DD-r2SCANH run on GeTiO4 (space group Cc, no. 9), keeping the GeSiO4 lattice finished: calculated min. direct gap = 8.084 eV
LDA run on TiMoPt6 (space group P4/mmm) finished: magnetic moment per atom = 0.00 Bohr magnetons per atom
LC-ωPBE run on MoZnO4 (space group P2/c, no. 13), ε = +3% along [001], all other strain components zero finished: lowest q = 0 optical phonon frequency ν_opt (minus sign if imaginary) = 67.86 cm^-1
PBEsol run on RuMo2Ti2 (space group I4/mmm, no. 139) (remark: without LO-TO splitting) finished: highest-frequency Γ mode without LO–TO splitting = 336 cm^-1
r2SCAN run on NaCl-type GaN, +1.5% (110) biaxial strain finished: calculated min. direct gap = 2.951 eV [experimental value: unstrained GaN (2H, P63mc): band gap = 3.39 eV (direct)]
PET-OMAD-S (machine-learned potential) run on Cd2Hg2SSeTe2 (space group Cmm2) finished: transverse sound velocity vt of the polycrystalline aggregate = 1.353 km s⁻¹, θD from elastic constants = 145.6 K
PBEsol run on BaLiAs (space group P4/nmm, no. 129) finished: G_Hill = 22.71 GPa, isotropic Young's modulus in the Voigt–Reuss–Hill (VRH) scheme = 56.50 GPa, elastic stiffness coefficient c11 = 73.30 GPa, elastic stiffness coefficient c12 = 15.27 GPa, elastic stiffness coefficient c13 = 24.79 GPa, elastic stiffness coefficient c33 = 55.32 GPa
BEEF-vdW run on MgCsAs (space group P4/nmm, no. 129) finished: elastic stiffness coefficient c13 = 9.48 GPa, elastic stiffness coefficient c33 = 15.51 GPa, elastic stiffness coefficient c44 = 10.36 GPa, VRH Poisson's ratio = 0.181, longitudinal wave velocity of the polycrystalline aggregate = 2.978 km s⁻¹, transverse sound velocity vt of the polycrystalline aggregate = 1.859 km s⁻¹
SG4 run on Sr5BaSi2O10 (space group Fmm2, no. 42) finished: effective mass of electrons = 0.41 mₑ
WC run on NiS2 (space group Pnnm, no. 58) (remark: doubtful: it includes the strain energy of another functional's geometry) finished: ΔEf = -0.35 eV/atom [experimental value: NiS2 (Pa-3): formation enthalpy = -131.4 kJ/mol (298 K)]
OFR2 run on Sb2Se2Te (space group R3m, no. 160), -2% axial strain in the [0001] direction finished: calculated band gap = 0.39 eV
BLYP run on ZnPtTi4 (space group Cmmm, no. 65), keeping the Hf4PtZn lattice finished: electronic DOS in a window of about ±0.2 eV centered on the Fermi energy = 1.016 states/eV per atom
rigid-ion Morse (force field) run on Ca3BaO4 (space group Pm-3m, no. 221) (remark: doubtful: the cell and its end members may not have kept one structure) finished: mixing energy relative to BaO and CaO in the Fm-3m structure = 162.1 meV/atom
PBEsol run on InLaFr2I6 (space group Fm-3m, no. 225) (remark: without LO-TO splitting) finished: highest-frequency Γ mode without LO–TO splitting = 136 cm^-1
r2SCAN run on Al4InP2Sb3 (space group R3m, no. 160) (remark: doubtful) finished: lattice thermal conductivity in the c direction at 300 K = 6.542 W m⁻¹ K⁻¹
HSE06 run on CdCu2GeSe3Te (space group Cm, no. 8), -0.5% axial strain in the [010] direction finished: volume per atom = 24.7 Å³/atom
BLYP run on Ti4BC3 (space group Cm, no. 8) (remark: doubtful: it includes the strain energy of another functional's geometry) finished: mixing energy relative to TiB and TiC in the Cmcm structure = 374.4 meV/atom
r2SCAN run on L12 Co3Ta, +0.8% (111) biaxial strain finished: lattice parameter a = 3.614 angstrom, density = 12.58 g/cm^3, mean nearest-neighbour distance = 2.545 angstrom, minimum first-shell distance around Ta = 2.545 angstrom, distance from Ta to its farthest first-shell neighbor = 2.566 angstrom, ε⊥ (normal to the (111) plane) = -0.426 % [experimental value: unstrained Co3Ta (α, Cu3Au type, Pm-3m): a = 3.647 Å (metastable phase, X-ray diffraction), density = 12.25 g/cm³ (X-ray density, metastable phase, X-ray diffraction)]
LDA run on ReHfSe2Te2 (space group P-6m2, no. 187) finished: volume per atom = 23.6 Å³/atom
PBEsol run on ZnCu2Cl4 (space group P-42m, no. 111) finished: static εr = 6.5
SG4 run on Al2SrS4 (space group I422, no. 97), keeping the BaAl2S4 lattice finished: lowest q = 0 optical phonon frequency ν_opt (minus sign if imaginary) = 55.57 cm^-1
r2SCAN run on Ga2VTa (space group Amm2, no. 38), -0.8% (001) biaxial strain finished: electronic DOS in a window of about ±0.2 eV centered on the Fermi energy = 0.308 states/eV per atom, Fermi-surface average of vF = 3.772 10⁵ m/s
r2SCAN run on InAuPd (space group Imma, no. 74) finished: bulk modulus B0 = 106 GPa
SevenNet-l3i5 (machine-learned potential) run on AgRhS2 (space group R3m) finished: ΔEf = -0.28 eV/atom